Calculated properties

According to r2SCAN+SOC, trigonal LaAuZnAs$_2$ (11$\bar{2}$0) in P3m1, trigonal (8.6 Å film) (remark: doubtful: it includes the strain energy of another functional's geometry) has a specific surface energy of 0.68 J/m^2.
At the DFT (r2SCAN) level, rhombohedral CaAgF$_3$ (11$\bar{2}$0) in R3c, rhombohedral (8.9 Å film) shows a specific surface energy of 0.54 J/m^2.
According to r2SCAN+D3(BJ)-ATM, trigonal Ba$_3$Se$_2$Po (10$\bar{1}$0) in P$\bar{3}$m1, trigonal (16.4 Å film) has a specific surface energy of 0.90 J/m^2.
At the EAM (force field) level, the (110) surface of TaMo3 in Fm-3m (6.7 Å film) shows a specific surface energy of 2.21 J/m^2.
At the DFT (LDA) level, the (010) surface of orthorhombic silver aluminum sulfide (AgAlS$_2$) in Pna2$_1$, orthorhombic (7.9 Å film) (remark: doubtful: it includes the strain energy of another functional's geometry) shows a specific surface energy of 0.59 J/m^2.
According to hybrid DFT (HSE06), tetragonal Y$_5$Cu$_4$Al (101) in P4/mmm, tetragonal (10.1 Å film) (remark: doubtful: it includes the strain energy of another functional's geometry) has a specific surface energy of 1.41 J/m^2.
At the rev-vdW-DF2 level, trigonal BaMgZn$_2$Ga$_2$ (11$\bar{2}$0) in P$\bar{3}$m1, trigonal (4.4 Å film) (remark: doubtful: it includes the strain energy of another functional's geometry) shows a specific surface energy of 0.74 J/m^2.
At the MS1 level, the (11-20) surface of SrNiCu2 in R3m (8.2 Å film) (remark: doubtful: it includes the strain energy of another functional's geometry) shows a specific surface energy of 1.11 J/m^2.
At the AM05 level, trigonal BaLa$_2$Co (10$\bar{1}$0) in P$\bar{3}$m1, trigonal (10.5 Å film) shows a specific surface energy of 0.81 J/m^2.
According to hybrid DFT (HSE06), tetragonal HfZrCoSi$_2$ (100) in I$\bar{4}$m2, tetragonal (7.6 Å film) (remark: doubtful: it includes the strain energy of another functional's geometry) has a specific surface energy of 1.83 J/m^2.
At the DFT-PBEsol level, the (001) surface of Ba2CuP2O8 in C2/m (13.2 Å film) (remark: not the ground state) shows a specific surface energy of 0.33 J/m^2.
According to hybrid DFT (HSE06), monoclinic Ca$_3$Cu$_2$Al$_7$ (100) in C2/m, monoclinic (4.5 Å film) (remark: doubtful: it includes the strain energy of another functional's geometry) has a specific surface energy of 1.03 J/m^2.
According to hybrid DFT (HSE06), orthorhombic Pt$_2$GeBi (010) in Pbcm, orthorhombic (10.9 Å film) (remark: doubtful: it includes the strain energy of another functional's geometry) has a specific surface energy of 0.74 J/m^2.
According to HSE12s, cubic PoSe$_3$ (001) in Im$\bar{3}$m, cubic (14.7 Å film) (remark: doubtful: it includes the strain energy of another functional's geometry) has a specific surface energy of 0.10 J/m^2.
According to hybrid DFT (HSE06), orthorhombic YAgSi (100) in Pnma, orthorhombic (14.1 Å film) (remark: doubtful: it includes the strain energy of another functional's geometry) has a specific surface energy of 1.50 J/m^2.
According to DFT (LDA), orthorhombic PbCdSnTe$_3$ (100) in Imm2, orthorhombic (6.6 Å film) (remark: doubtful: it includes the strain energy of another functional's geometry) has a specific surface energy of 0.64 J/m^2.
According to DFT (r2SCAN), the (001) surface of Sc4TiO4Se4 in C2/m (16.2 Å film) has a specific surface energy of 0.83 J/m^2.
At the DFT-PBEsol level, the (110) surface of SrTl in Pm-3m (14.2 Å film) shows a specific surface energy of 0.57 J/m^2.
At the DFT (r2SCAN) level, the (111) surface of Ti3Ga in Pm-3m (13.7 Å film) shows a specific surface energy of 2.01 J/m^2.
At the HSEsol level, orthorhombic ScZr$_5$Rh$_6$ (010) in Cmmm, orthorhombic (13.8 Å film) (remark: doubtful: it includes the strain energy of another functional's geometry) shows a specific surface energy of 1.60 J/m^2.
At the rev-vdW-DF2 level, monoclinic Au$_8$Ga$_2$Sb (110) in C2/m, monoclinic (11.2 Å film) (remark: doubtful: it includes the strain energy of another functional's geometry) shows a specific surface energy of 0.72 J/m^2.
At the EAM (force field) level, monoclinic Pd$_2$AuCu$_2$ (001) in C2/m, monoclinic (4.3 Å film) shows a specific surface energy of 1.82 J/m^2.
At the DFT (r2SCAN) level, the (110) surface of Mg2Hf2Ti in I4/mmm (4.2 Å film) shows a specific surface energy of 1.44 J/m^2.
According to SevenNet-l3i5 (machine-learned potential), tetragonal PdAuAgIn (100) in I$\bar{4}$m2, tetragonal (4.2 Å film) has a specific surface energy of 0.86 J/m^2.